Q: What does PET-MAD-S 1.6 (machine-learned potential) give for InPbSb (indium lead antimonide) (P6₃mc, no. 186)?
A: The shear modulus (Hill average) is 17.59 GPa, the Young's modulus (Hill average) is 44.94 GPa, the elastic constant C11 is 56.03 GPa, the elastic constant C12 is 25.82 GPa, the elastic constant C13 is 24.19 GPa and the elastic constant C33 is 44.60 GPa.

Task: estimate the PET-OMAD-S (machine-learned potential) result for GaB₂Sb₃ (P3m1, no. 156).
Answer: shear modulus (Hill average) 39.41 GPa, Young's modulus (Hill average) 101.1 GPa, elastic constant C11 131.1 GPa, elastic constant C12 43.68 GPa, elastic constant C13 46.26 GPa and elastic constant C33 167.2 GPa

Q: What does PET-MAD-S 1.6 (machine-learned potential) give for Zn₆SSeTe₄ (P3m1, no. 156)?
A: The shear modulus (Hill average) is 26.31 GPa, the Young's modulus (Hill average) is 67.63 GPa, the elastic constant C11 is 88.62 GPa, the elastic constant C12 is 37.19 GPa, the elastic constant C13 is 28.92 GPa and the elastic constant C33 is 105.7 GPa.

Q: What does rigid-ion Morse (force field) give for Ba₃GeO₅ (P4̄3m, no. 215)?
A: The shear modulus (Hill average) is 25.37 GPa, the Young's modulus (Hill average) is 66.27 GPa, the elastic constant C11 is 78.53 GPa, the elastic constant C12 is 46.23 GPa, the elastic constant C44 is 34.33 GPa and the Poisson's ratio (Hill average) is 0.306.

Task: estimate the MACE-MPA-0 (machine-learned potential) result for VNbC2 (Pmm2).
Answer: shear modulus (Hill average) 98.63 GPa, Young's modulus (Hill average) 268.5 GPa, Poisson's ratio (Hill average) 0.361, longitudinal speed of sound in a polycrystal 8.298 km/s, transverse speed of sound in a polycrystal 3.871 km/s and elastic Debye temperature 591.0 K

Q: What does DFT (PBEsol) give for CuAl₅O₈ (copper aluminum oxide) (F4̄3m, no. 216)?
A: The shear modulus (Hill average) is 83.82 GPa, the Young's modulus (Hill average) is 221.3 GPa, the elastic constant C11 is 305.1 GPa, the elastic constant C12 is 154.7 GPa, the elastic constant C44 is 90.12 GPa and the highest zone-centre vibration of the computed cell is 793.7 cm⁻¹.

Q: What does PET-OMAD-S (machine-learned potential) give for Hf₃Ta₂NbC₆ (hafnium tantalum niobium carbide) (P3̄m1, no. 164)?
A: The shear modulus (Hill average) is 166.7 GPa, the Young's modulus (Hill average) is 412.9 GPa, the elastic constant C11 is 473.7 GPa, the elastic constant C12 is 140.4 GPa, the elastic constant C13 is 175.5 GPa and the elastic constant C33 is 437.9 GPa.

Task: estimate the SevenNet-l3i5 (machine-learned potential) result for BaAu₂Si (barium gold silicide) (Pmmn, no. 59).
Answer: shear modulus (Hill average) 12.57 GPa, Young's modulus (Hill average) 34.75 GPa, Poisson's ratio (Hill average) 0.383, longitudinal speed of sound in a polycrystal 2.715 km/s, transverse speed of sound in a polycrystal 1.183 km/s and elastic Debye temperature 134.5 K

Task: estimate the SevenNet-0 (machine-learned potential) result for the Y-Hf-Pd-Cu compound YHfPdCu (F4̄3m, no. 216).
Answer: shear modulus (Hill average) 24.23 GPa, Young's modulus (Hill average) 67.38 GPa, elastic constant C11 126.2 GPa, elastic constant C12 90.59 GPa, elastic constant C44 29.77 GPa and Poisson's ratio (Hill average) 0.390

Q: What does PET-OMat-S (machine-learned potential) give for ordered In₀.₂₅Al₀.₂₅Ga₀.₅P₀.₂₅Sb₀.₇₅ (Cm, no. 8)?
A: The shear modulus (Hill average) is 27.11 GPa, the Young's modulus (Hill average) is 68.48 GPa, the highest zone-centre vibration of the computed cell is 345.8 cm⁻¹, the energy of mixing from InGa3PSb3 and InAl3PSb3 in the R3m structure is 0.792 meV/atom, the Poisson's ratio (Hill average) is 0.263 and the Vickers hardness (empirical estimate) is 4.093 GPa.

Task: estimate the MACE-MPA-0 (machine-learned potential) result for the K-Na-Bi compound K₂NaBi (P6₃/mmc, no. 194).
Answer: shear modulus (Hill average) 8.08 GPa, Young's modulus (Hill average) 20.29 GPa, elastic constant C11 29.07 GPa, elastic constant C12 11.10 GPa, elastic constant C13 6.21 GPa and elastic constant C33 21.98 GPa

Task: estimate the PET-MAD-S 1.6 (machine-learned potential) result for Sr3MgAg2 (P4/mmm).
Answer: shear modulus (Hill average) 13.59 GPa, Young's modulus (Hill average) 34.90 GPa, elastic constant C11 42.90 GPa, elastic constant C12 18.03 GPa, elastic constant C13 20.71 GPa and elastic constant C33 37.57 GPa

Q: What does PET-OMat-S (machine-learned potential) give for LuScO₂S (P4mm, no. 99)?
A: The shear modulus (Hill average) is 31.69 GPa, the Young's modulus (Hill average) is 85.99 GPa, the elastic constant C11 is 191.8 GPa, the elastic constant C12 is 56.86 GPa, the elastic constant C13 is 62.05 GPa and the elastic constant C33 is 156.9 GPa.

Q: What does PET-OMat-S (machine-learned potential) give for BaCu₂O₄ (barium copper oxide) (I4₁/a, no. 88)?
A: The shear modulus (Hill average) is 31.27 GPa, the Young's modulus (Hill average) is 85.20 GPa, the elastic constant C11 is 130.8 GPa, the elastic constant C12 is 68.15 GPa, the elastic constant C13 is 85.20 GPa and the elastic constant C33 is 233.9 GPa.

Task: estimate the SevenNet-l3i5 (machine-learned potential) result for the Zr-Os-Ga compound ZrOsGa (P6̄2m, no. 189).
Answer: shear modulus (Hill average) 31.82 GPa, Young's modulus (Hill average) 90.21 GPa, elastic constant C11 230.5 GPa, elastic constant C12 161.1 GPa, elastic constant C13 167.4 GPa and elastic constant C33 196.2 GPa

Q: What does DFT (PBEsol) give for Ca₂MgNAs (P4/mmm, no. 123)?
A: The shear modulus (Hill average) is 60.17 GPa, the Young's modulus (Hill average) is 141.3 GPa, the elastic constant C11 is 157.6 GPa, the elastic constant C12 is 17.64 GPa, the elastic constant C13 is 34.38 GPa and the elastic constant C33 is 163.1 GPa.

Q: What does MACE-MPA-0 (machine-learned potential) give for HfPtCuSi₂ (hafnium platinum copper silicide) (I4̄m2, no. 119)?
A: The shear modulus (Hill average) is 60.69 GPa, the Young's modulus (Hill average) is 163.8 GPa, the elastic constant C11 is 224.7 GPa, the elastic constant C12 is 130.3 GPa, the elastic constant C13 is 159.3 GPa and the elastic constant C33 is 333.0 GPa.

Task: estimate the MACE-MPA-0+D3(BJ) (machine-learned potential) result for CaMg₂S₃ (calcium magnesium sulfide) (P3̄m1, no. 164).
Answer: shear modulus (Hill average) 49.79 GPa, Young's modulus (Hill average) 122.3 GPa, elastic constant C11 133.9 GPa, elastic constant C12 42.39 GPa, elastic constant C13 44.88 GPa and elastic constant C33 145.2 GPa

Q: What does DFT (PBEsol) give for BaPtSe (barium platinum selenide) (P6₃/mmc, no. 194)?
A: The shear modulus (Hill average) is 29.08 GPa, the Young's modulus (Hill average) is 76.94 GPa, the elastic constant C11 is 130.9 GPa, the elastic constant C12 is 80.32 GPa, the elastic constant C13 is 42.12 GPa and the elastic constant C33 is 89.65 GPa.

Task: estimate the GFN1-xTB (tight binding) result for PbSi4C5 (I-4m2).
Answer: shear modulus (Hill average) 115.9 GPa, Young's modulus (Hill average) 286.9 GPa, elastic constant C11 375.9 GPa, elastic constant C12 51.54 GPa and elastic constant C13 126.4 GPa

Q: What does PET-OMat-S (machine-learned potential) give for the Ru-Ir-Ni-Al compound Ru₂IrNi₂Al₅ (P4mm, no. 99)?
A: The shear modulus (Hill average) is 99.85 GPa, the Young's modulus (Hill average) is 253.8 GPa, the elastic constant C11 is 285.0 GPa, the elastic constant C12 is 134.2 GPa, the elastic constant C13 is 129.7 GPa and the elastic constant C33 is 305.1 GPa.

Q: What does DFT (PBEsol) give for LiSc₂NbO₆ (lithium scandium niobium oxide) (R3, no. 146)?
A: The shear modulus (Hill average) is 62.29 GPa, the Young's modulus (Hill average) is 157.5 GPa, the elastic constant C11 is 236.6 GPa, the elastic constant C12 is 104.9 GPa and the elastic constant C13 is 49.59 GPa.

Q: What does PET-OMat-S (machine-learned potential) give for TiNbSiC (P3̄m1, no. 164)?
A: The shear modulus (Hill average) is 105.8 GPa, the Young's modulus (Hill average) is 264.6 GPa, the elastic constant C11 is 279.8 GPa, the elastic constant C12 is 98.20 GPa, the elastic constant C13 is 133.7 GPa and the elastic constant C33 is 313.8 GPa.

Q: What does MACE-MPA-0 (machine-learned potential) give for ordered Al₀.₂₅In₀.₅Ga₀.₂₅P₀.₂₅Sb₀.₇₅ (Pm, no. 6)?
A: The shear modulus (Hill average) is 20.46 GPa, the Young's modulus (Hill average) is 53.49 GPa, the highest zone-centre vibration of the computed cell is 358.4 cm⁻¹, the energy of mixing from In3GaPSb3 and Al3GaPSb3 in the Amm2 structure is 14.74 meV/atom, the Poisson's ratio (Hill average) is 0.307 and the Vickers hardness (empirical estimate) is 3.089 GPa.